DFT results

According to HSE06 hybrid DFT, Ga2SnTe (space group I-42d) has a K_HSE06 of 44.1 GPa, a shear modulus (HSE06) of 27 GPa and an elastic modulus E at the HSE06 level of 67 GPa.